First-principles data

r2SCAN meta-GGA run on amorphous Ga-Zn-O with Ga:Zn = 2:1, O atom (bonded to 3 Ga at 1.87 to 2.09 Å), no defects, quench #6 (remark: such values missed their lab check; a learned potential made the glass) finished: ¹⁷O QCC (C_Q) = 5.14 MHz, quadrupolar asymmetry parameter η_Q = 0.45
HSE06 on r²SCAN geometries run on a-Ga2O3, O atom (bonded to 3 Ga at 1.85 to 2.05 Å), no defects, quench #8 (remark: such values missed their lab check; a learned potential made the glass) finished: ¹⁷O QCC (C_Q) = 6.26 MHz
HSE06 on r²SCAN geometries run on amorphous multicomponent oxide with In, Ga and Zn cations in a mole ratio of 2:1:3, O atom (bonded to 3 In and 1 Zn; 3.27 Å from the defect) at interstitial H (charge -1; as a hydroxyl; nearest metals Zn at 2.6 Å, Zn at 2.6 Å, In at 2.6 Å, In at 2.8 Å and In at 2.8 Å) (remark: such values missed their lab check; a learned potential made the glass; it may ionize in a larger cell; metals trap two of the electrons, and in HSE06 such forms are almost never as stable as charge +1; includes a lasting rearrangement of the glass) finished: ¹⁷O QCC (C_Q) = 3.29 MHz
LAK on r²SCAN geometries run on amorphous multicomponent oxide with In, Ga and Zn cations in a mole ratio of 4:1:1, O atom (neighbours In at 2.10 Å (which has 5 O), In at 2.15 Å (5 O), In at 2.18 Å (4 O); 2.34 Å from the defect) at an O vacancy with one H 3.6 Å away (charge -1; as H on metal; the missing O was bonded to 2 In, 1 Ga and 1 Zn; the metals nearest to the vacant site are Zn at 1.8 Å, In at 1.8 Å, Zn at 2.5 Å, In at 2.7 Å and In at 3.5 Å) (remark: such values missed their lab check; a learned potential made the glass; it may ionize in a larger cell; metals trap two of the electrons, and in HSE06 such forms are almost never as stable as charge +1) finished: ¹⁷O QCC (C_Q) = 5.45 MHz, quadrupolar asymmetry parameter η_Q = 0.20
HSE06 on r²SCAN geometries run on amorphous InGaZnO4 quenched at 3 K/ps, O atom (bonded to 2 In and 1 Zn; to 2 In and 2 Zn without the defect; 3.69 Å from the defect) at an O vacancy with one H 3.6 Å away (charge -1; as H on metal; the missing O was bonded to 2 In and 1 Zn; the metals nearest to the vacant site are Zn at 1.4 Å, Ga at 1.5 Å, In at 2.4 Å, Zn at 2.9 Å and Zn at 3.5 Å) (remark: such values missed their lab check; a learned potential made the glass; metals trap two of the electrons, and in HSE06 such forms are almost never as stable as charge +1; the sign means little, as η is near 1) finished: ¹⁷O QCC (C_Q) = -3.31 MHz
HSE06 on r²SCAN geometries run on amorphous multicomponent oxide with In, Ga and Zn cations in a mole ratio of 1:2:1, O atom (bonded to 1 In and 2 Ga at 1.85 to 2.07 Å), no defects, quench #6 (remark: such values missed their lab check; a learned potential made the glass) finished: ¹⁷O QCC (C_Q) = 6.18 MHz
HSE06 on r²SCAN geometries run on amorphous In-Ga-O with In:Ga = 2:1, O atom (bonded to 3 In at 2.02 to 2.14 Å), no defects, quench #6 (remark: such values missed their lab check; a learned potential made the glass) finished: ¹⁷O QCC (C_Q) = 6.10 MHz
r2SCAN meta-GGA run on amorphous multicomponent oxide with In, Ga and Zn cations in a mole ratio of 5:1:6, O atom (bonded to 3 In and 1 Ga; 3.88 Å from the defect) at interstitial H (charge -1; as H on metal; nearest metals Zn at 1.6 Å, In at 2.0 Å, Zn at 2.4 Å, Zn at 2.6 Å and Zn at 3.2 Å) (remark: such values missed their lab check; a learned potential made the glass; usually not the lowest form at this charge; includes a lasting rearrangement of the glass) finished: ¹⁷O QCC (C_Q) = 1.97 MHz, quadrupolar asymmetry parameter η_Q = 0.88
LAK on r²SCAN geometries run on amorphous Ga-Zn-O with Ga:Zn = 5:1, O atom (bonded to 3 Ga; 2.80 Å from the defect) at interstitial H (charge -1; as H on metal; nearest metals Ga at 1.5 Å, Zn at 2.0 Å, Ga at 3.0 Å, Ga at 3.3 Å and Ga at 3.3 Å) (remark: such values missed their lab check; a learned potential made the glass; usually not the lowest form at this charge; includes a lasting rearrangement of the glass) finished: ¹⁷O QCC (C_Q) = 4.40 MHz
r2SCAN meta-GGA run on amorphous In-Zn-O with In:Zn = 2:1, O atom (bonded to 4 In; 2.84 Å from the defect) at an O vacancy holding one H (charge -1; as H on metal; the missing O was bonded to 3 In; nearest metals In at 1.7 Å, In at 1.9 Å, In at 2.2 Å, In at 3.3 Å and In at 3.7 Å) (remark: such values missed their lab check; a learned potential made the glass; it may ionize in a larger cell; metals trap two of the electrons, and in HSE06 such forms are almost never as stable as charge +1) finished: ¹⁷O QCC (C_Q) = -1.75 MHz, quadrupolar asymmetry parameter η_Q = 0.44
HSE06 on r²SCAN geometries run on amorphous multicomponent oxide with In, Ga and Zn cations in a mole ratio of 5:1:3, O atom (bonded to 2 In and 1 Ga at 1.80 to 2.19 Å), no defects, quench #6 (remark: such values missed their lab check; a learned potential made the glass) finished: ¹⁷O QCC (C_Q) = 6.27 MHz
r2SCAN meta-GGA run on amorphous In-Ga oxide (In:Ga = 1:1), O atom (bonded to 1 In and 2 Ga at 1.83 to 2.16 Å) (the lower in coupling of 2 such), defect-free, quenched sample 6 (remark: such values missed their lab check; a learned potential made the glass) finished: ¹⁷O QCC (C_Q) = 5.20 MHz, quadrupolar asymmetry parameter η_Q = 0.48
r2SCAN meta-GGA run on amorphous In-Ga-O with In:Ga = 3:1, O atom (bonded to 4 In; 2.47 Å from the defect) at interstitial H (charge +1; as a hydroxyl; nearest metals In at 2.4 Å, In at 2.6 Å, In at 2.6 Å, In at 2.8 Å and In at 2.9 Å) (remark: such values missed their lab check; a learned potential made the glass) finished: ¹⁷O QCC (C_Q) = -1.94 MHz, quadrupolar asymmetry parameter η_Q = 0.49
HSE06 on r²SCAN geometries run on amorphous In-Ga-Zn oxide (In:Ga:Zn = 3:2:1), O atom (bonded to 2 In, 1 Ga and 1 Zn; to 1 In, 1 Ga and 1 Zn without the defect; 3.68 Å from the defect) at an O vacancy holding one H (charge -1; as H on metal; the missing O was bonded to 1 In, 1 Ga and 1 Zn; nearest metals Zn at 1.9 Å, Ga at 1.9 Å, In at 2.2 Å, Ga at 3.2 Å and In at 3.7 Å) (remark: such values missed their lab check; a learned potential made the glass; metals trap two of the electrons, and in HSE06 such forms are almost never as stable as charge +1) finished: ¹⁷O QCC (C_Q) = -2.96 MHz
HSE06 on r²SCAN geometries run on amorphous In-Zn-O with In:Zn = 1:1, O atom (bonded to 1 In and 2 Zn; 2.96 Å from the defect) at an O vacancy (charge +2; the missing O was bonded to 4 In; nearest metals In at 2.6 Å, In at 2.7 Å, In at 2.7 Å, In at 2.8 Å and Zn at 3.4 Å) (remark: such values missed their lab check; a learned potential made the glass; includes a lasting rearrangement of the glass; the sign means little, as η is near 1) finished: ¹⁷O QCC (C_Q) = -3.54 MHz
LAK on r²SCAN geometries run on amorphous In-Zn-O with In:Zn = 5:1, O atom (bonded to 2 In and 1 Zn; to 3 In and 1 Zn without the defect; 3.47 Å from the defect) at an O vacancy (charge 0; the missing O was bonded to 4 In; nearest metals In at 1.9 Å, In at 2.3 Å, In at 2.5 Å, In at 2.7 Å and Zn at 3.1 Å) (remark: such values missed their lab check; a learned potential made the glass; it may ionize in a larger cell) finished: ¹⁷O QCC (C_Q) = 3.55 MHz
r2SCAN meta-GGA run on amorphous In-Ga-O with In:Ga = 1:2, O atom (bonded to 1 In and 3 Ga at 1.93 to 2.15 Å), no defects, quench #4 (remark: such values missed their lab check; a learned potential made the glass) finished: ¹⁷O QCC (C_Q) = 1.69 MHz, quadrupolar asymmetry parameter η_Q = 0.73
HSE06 on r²SCAN geometries run on amorphous In-Ga-O with In:Ga = 1:5, O atom (bonded to 3 Ga; 3.90 Å from the defect) at an O vacancy holding one H (charge -1; as H on metal; the missing O was bonded to 1 In and 2 Ga; nearest metals Ga at 1.4 Å, Ga at 1.6 Å, In at 2.4 Å, Ga at 2.8 Å and Ga at 3.4 Å) (remark: such values missed their lab check; a learned potential made the glass; metals trap two of the electrons, and in HSE06 such forms are almost never as stable as charge +1) finished: ¹⁷O QCC (C_Q) = 5.17 MHz
LAK on r²SCAN geometries run on amorphous Ga-Zn-O with Ga:Zn = 1:5, O atom (bonded to 1 Ga and 2 Zn; 3.23 Å from the defect) at interstitial H (charge -1; as H on metal; nearest metals Zn at 1.7 Å, Zn at 1.7 Å, Zn at 2.2 Å, Zn at 2.8 Å and Zn at 3.4 Å) (remark: such values missed their lab check; a learned potential made the glass; usually not the lowest form at this charge; the sign means little, as η is near 1) finished: ¹⁷O QCC (C_Q) = -3.55 MHz
r2SCAN meta-GGA run on amorphous In-Zn-O with In:Zn = 1:5, O atom (bonded to 1 In and 3 Zn; 2.69 Å from the defect) at an O vacancy (charge 0; the missing O was bonded to 1 In and 3 Zn; nearest metals Zn at 1.6 Å, Zn at 2.1 Å, Zn at 2.3 Å, In at 2.6 Å and Zn at 3.3 Å) (remark: such values missed their lab check; a learned potential made the glass) finished: ¹⁷O QCC (C_Q) = 3.19 MHz, quadrupolar asymmetry parameter η_Q = 0.52
r2SCAN meta-GGA run on amorphous multicomponent oxide with In, Ga and Zn cations in a mole ratio of 3:1:1, O atom (bonded to 2 In, 1 Ga and 1 Zn at 1.97 to 2.21 Å), no defects, quench #8 (remark: such values missed their lab check; a learned potential made the glass) finished: ¹⁷O QCC (C_Q) = -2.35 MHz, quadrupolar asymmetry parameter η_Q = 0.72
r2SCAN meta-GGA run on amorphous multicomponent oxide with In, Ga and Zn cations in a mole ratio of 1:3:2, O atom (bonded to 1 Ga and 2 Zn; 2.54 Å from the defect) at an O vacancy with one H 2.2 Å away (charge -1; as H on metal; the missing O was bonded to 3 Ga; the metals nearest to the vacant site are Ga at 1.6 Å, Ga at 1.6 Å, Ga at 2.5 Å, Ga at 3.2 Å and Ga at 3.3 Å) (remark: such values missed their lab check; a learned potential made the glass; metals trap two of the electrons, and in HSE06 such forms are almost never as stable as charge +1; the sign means little, as η is near 1) finished: ¹⁷O QCC (C_Q) = 4.48 MHz, quadrupolar asymmetry parameter η_Q = 0.91
HSE06 on r²SCAN geometries run on amorphous In-Zn-O with In:Zn = 1:2, O atom (bonded to 1 In and 3 Zn; 2.73 Å from the defect) at an O vacancy holding one H (charge -1; as H on metal; the missing O was bonded to 2 In and 2 Zn; nearest metals Zn at 1.9 Å, In at 2.1 Å, In at 2.3 Å, Zn at 2.7 Å and Zn at 3.2 Å) (remark: such values missed their lab check; a learned potential made the glass; it may ionize in a larger cell; metals trap two of the electrons, and in HSE06 such forms are almost never as stable as charge +1) finished: ¹⁷O QCC (C_Q) = 1.64 MHz
r2SCAN meta-GGA run on amorphous In-Zn-O with In:Zn = 1:3, O atom (bonded to 1 In and 2 Zn; 1.99 Å from the defect) at interstitial H (charge -1; as a hydroxyl; nearest metals Zn at 2.4 Å, Zn at 2.9 Å, In at 2.9 Å, Zn at 2.9 Å and In at 3.0 Å) (remark: such values missed their lab check; a learned potential made the glass; it may ionize in a larger cell; metals trap two of the electrons, and in HSE06 such forms are almost never as stable as charge +1; includes a lasting rearrangement of the glass) finished: ¹⁷O QCC (C_Q) = 3.94 MHz, quadrupolar asymmetry parameter η_Q = 0.67